Simulation summary

RhCu3 in Cmmm; r2SCAN; number of electrons in occupied 4d states per Rh atom: 8.5; mean energy of the filled rhodium 4d states measured from the Fermi level: -2.56 eV; number of electrons in occupied 3d states per Cu atom: 9.8; mean energy of the filled copper 3d states measured from the Fermi level: -2.80 eV
AuGa2Y in Cmcm; r2SCAN; number of electrons in occupied 4p states per Ga atom: 2.3; mean energy of the filled gallium 4p states measured from the Fermi level: -3.58 eV
AlIn2MnSe6 in C2/c; r²SCAN+rVV10; number of electrons in occupied 3d states per Mn atom: 5.3; mean energy of the filled manganese 3d states measured from the Fermi level: -3.48 eV; number of electrons in occupied 5s states per In atom: 1.0; mean energy of the filled indium 5s states measured from the Fermi level: -6.48 eV; number of electrons in occupied 5p states per In atom: 1.6; number of electrons in occupied 3p states per Al atom: 1.8
BaH2O10V2Zn3 in R-3m; r2SCAN; number of electrons in occupied 2p states per O atom: 5.0; occupied O 2p band centre relative to the VBM: -2.69 eV; number of electrons in occupied 1s states per H atom: 0.3; occupied H 1s band centre relative to the VBM: -7.00 eV
Ge2In2Sr in P-3m1; r2SCAN; number of electrons in occupied 4p states per Ge atom: 3.3; mean energy of the filled germanium 4p states measured from the Fermi level: -2.58 eV
AcAs2LaO8 in I-4m2; r2SCAN; number of electrons in occupied 5d states per La atom: 1.0; occupied La 5d band centre relative to the VBM: -2.47 eV; number of electrons in occupied 4f states per La atom: 0.2; occupied La 4f band centre relative to the VBM: -1.50 eV; number of electrons in occupied 6d states per Ac atom: 1.0; occupied Ac 6d band centre relative to the VBM: -2.46 eV
Cs2LiCmAt6 in Fm-3m; r²SCAN+rVV10; number of electrons in occupied 6p states per At atom: 5.4; occupied At 6p band centre relative to the VBM: -1.37 eV
Ag2CrF9Rb3 in P-3m1; r²SCAN+U; number of electrons in occupied 2p states per F atom: 5.7; mean energy of the filled fluorine 2p states measured from the Fermi level: -4.23 eV
YCu2As2O4Te2 in C2/m; r2SCAN; number of electrons in occupied 4p states per As atom: 1.9; mean energy of the filled arsenic 4p states measured from the Fermi level: -5.11 eV; number of electrons in occupied 2p states per O atom: 4.9; mean energy of the filled oxygen 2p states measured from the Fermi level: -4.47 eV; number of electrons in occupied 5s states per Te atom: 1.8; mean energy of the filled tellurium 5s states measured from the Fermi level: -11.56 eV
F6FeGeRb2 in Immm; r²SCAN+U; number of electrons in occupied 4p states per Rb atom: 6.0; occupied Rb 4p band centre relative to the VBM: -10.52 eV; number of electrons in occupied 3d states per Fe atom: 6.1; occupied Fe 3d band centre relative to the VBM: -3.31 eV; number of electrons in occupied 4s states per Ge atom: 1.8; occupied Ge 4s band centre relative to the VBM: -5.54 eV
Cs6InP3 in P21/m; r²SCAN+rVV10; number of electrons in occupied 5p states per Cs atom: 5.9; occupied Cs 5p band centre relative to the VBM: -9.70 eV; number of electrons in occupied 5s states per In atom: 1.1; occupied In 5s band centre relative to the VBM: -5.41 eV; number of electrons in occupied 5p states per In atom: 2.0; number of electrons in occupied 3p states per P atom: 4.5
Cl2La2Si in P-3m1; r²SCAN+rVV10; number of electrons in occupied 3p states per Cl atom: 5.4; occupied Cl 3p band centre relative to the VBM: -4.82 eV
Ni2O6WZn in R3; r²SCAN+U; number of electrons in occupied 2p states per O atom: 5.1; occupied O 2p band centre relative to the VBM: -3.31 eV
KCu(HSeO3)2Cl in P2/c; r²SCAN+U; number of electrons in occupied 3p states per K atom: 6.0; occupied K 3p band centre relative to the VBM: -11.29 eV; number of electrons in occupied 3d states per Cu atom: 9.2; occupied Cu 3d band centre relative to the VBM: -3.37 eV; number of electrons in occupied 1s states per H atom: 0.3; occupied H 1s band centre relative to the VBM: -6.97 eV
NiCu3 in P2/m; r2SCAN; number of electrons in occupied 3d states per Ni atom: 9.0; mean energy of the filled nickel 3d states measured from the Fermi level: -1.42 eV; number of electrons in occupied 3d states per Cu atom: 9.8; mean energy of the filled copper 3d states measured from the Fermi level: -3.00 eV
CeLi5Te4 in Immm; r²SCAN+rVV10; number of electrons in occupied 5d states per Ce atom: 1.9; number of electrons in occupied 4f states per Ce atom: 1.3; occupied Ce 4f band centre relative to the VBM: -0.17 eV; number of electrons in occupied 5s states per Te atom: 1.7; occupied Te 5s band centre relative to the VBM: -10.76 eV; number of electrons in occupied 5p states per Te atom: 5.0
B2C2Y in I4/mcm; r2SCAN; number of electrons in occupied 4d states per Y atom: 1.8; mean energy of the filled yttrium 4d states measured from the Fermi level: -4.66 eV; number of electrons in occupied 2p states per B atom: 2.3; number of electrons in occupied 2p states per C atom: 3.4; mean energy of the filled carbon 2p states measured from the Fermi level: -5.64 eV
BCa3O3P in P63/mmc; r2SCAN; number of electrons in occupied 2p states per B atom: 1.0; occupied B 2p band centre relative to the VBM: -5.72 eV; number of electrons in occupied 3p states per P atom: 5.0; occupied P 3p band centre relative to the VBM: -0.48 eV; number of electrons in occupied 2p states per O atom: 5.2; occupied O 2p band centre relative to the VBM: -4.17 eV
Ag3Ba2Ga5 in Ibam; r2SCAN; number of electrons in occupied 5p states per Ba atom: 5.9; mean energy of the filled barium 5p states measured from the Fermi level: -13.48 eV; number of electrons in occupied 4d states per Ag atom: 9.8; mean energy of the filled silver 4d states measured from the Fermi level: -5.07 eV; number of electrons in occupied 4s states per Ga atom: 1.3; mean energy of the filled gallium 4s states measured from the Fermi level: -6.02 eV
Au2In3Mg3Rh in P-62m; r2SCAN; number of electrons in occupied 5p states per In atom: 2.7; mean energy of the filled indium 5p states measured from the Fermi level: -3.26 eV
Cu4Pd15Rh in P4/mmm; r2SCAN; number of electrons in occupied 4d states per Rh atom: 8.2; mean energy of the filled rhodium 4d states measured from the Fermi level: -2.49 eV; number of electrons in occupied 4d states per Pd atom: 9.3; mean energy of the filled palladium 4d states measured from the Fermi level: -2.71 eV; number of electrons in occupied 3d states per Cu atom: 9.8; mean energy of the filled copper 3d states measured from the Fermi level: -2.03 eV
VMnRu in I4mm; r2SCAN; number of electrons in occupied 3d states per V atom: 3.9; mean energy of the filled vanadium 3d states measured from the Fermi level: -2.19 eV; number of electrons in occupied 3d states per Mn atom: 5.6; mean energy of the filled manganese 3d states measured from the Fermi level: -2.77 eV; number of electrons in occupied 4d states per Ru atom: 7.4; mean energy of the filled ruthenium 4d states measured from the Fermi level: -2.94 eV
BiMg2Pd4Sb in R-3m; r2SCAN; number of electrons in occupied 5s states per Sb atom: 1.6; mean energy of the filled antimony 5s states measured from the Fermi level: -10.19 eV; number of electrons in occupied 5p states per Sb atom: 3.7; mean energy of the filled antimony 5p states measured from the Fermi level: -4.30 eV
HfPd9Sb2 in P4/mmm; r2SCAN; number of electrons in occupied 5p states per Sb atom: 3.1; mean energy of the filled antimony 5p states measured from the Fermi level: -4.87 eV
Pt2Ti4Zn5 in P2/m; r2SCAN; number of electrons in occupied 3d states per Ti atom: 3.1; mean energy of the filled titanium 3d states measured from the Fermi level: -1.66 eV; number of electrons in occupied 5d states per Pt atom: 9.0; mean energy of the filled platinum 5d states measured from the Fermi level: -4.12 eV; number of electrons in occupied 3d states per Zn atom: 10; mean energy of the filled zinc 3d states measured from the Fermi level: -7.38 eV
Ba3Eu2MoO9 in C2/m; r2SCAN; number of electrons in occupied 4d states per Mo atom: 3.3; occupied Mo 4d band centre relative to the VBM: -5.44 eV; number of electrons in occupied 2p states per O atom: 4.9; occupied O 2p band centre relative to the VBM: -2.90 eV
GaPdScZn in F-43m; r2SCAN; number of electrons in occupied 4s states per Ga atom: 1.3; mean energy of the filled gallium 4s states measured from the Fermi level: -6.98 eV; number of electrons in occupied 4p states per Ga atom: 2.9; mean energy of the filled gallium 4p states measured from the Fermi level: -3.09 eV
Fe2IrNi9 in P4/mmm; r2SCAN; number of electrons in occupied 3d states per Fe atom: 6.6; mean energy of the filled iron 3d states measured from the Fermi level: -3.78 eV; number of electrons in occupied 3d states per Ni atom: 8.8; mean energy of the filled nickel 3d states measured from the Fermi level: -2.50 eV; number of electrons in occupied 5d states per Ir atom: 8.1; mean energy of the filled iridium 5d states measured from the Fermi level: -3.56 eV
Ga2SrY2 in P4/mbm; r2SCAN; number of electrons in occupied 4d states per Y atom: 2.0; mean energy of the filled yttrium 4d states measured from the Fermi level: -1.39 eV; number of electrons in occupied 4s states per Ga atom: 1.2; mean energy of the filled gallium 4s states measured from the Fermi level: -6.00 eV; number of electrons in occupied 4p states per Ga atom: 2.6; mean energy of the filled gallium 4p states measured from the Fermi level: -1.49 eV
Mo4Ta5 in P-3m1; r2SCAN; number of electrons in occupied 5d states per Ta atom: 3.9; mean energy of the filled tantalum 5d states measured from the Fermi level: -2.01 eV; number of electrons in occupied 4d states per Mo atom: 5.3; mean energy of the filled molybdenum 4d states measured from the Fermi level: -1.98 eV
ordered Hf0.5Zr0.5In in Cmmm; r2SCAN; number of electrons in occupied 5d states per Hf atom: 3.1; mean energy of the filled hafnium 5d states measured from the Fermi level: -1.76 eV; number of electrons in occupied 4d states per Zr atom: 3.2; mean energy of the filled zirconium 4d states measured from the Fermi level: -1.60 eV; number of electrons in occupied 5s states per In atom: 1.0; mean energy of the filled indium 5s states measured from the Fermi level: -6.28 eV
Ag9SrZn2 in I41/amd; r2SCAN; number of electrons in occupied 4d states per Ag atom: 9.9; mean energy of the filled silver 4d states measured from the Fermi level: -4.96 eV; number of electrons in occupied 3d states per Zn atom: 10; mean energy of the filled zinc 3d states measured from the Fermi level: -7.72 eV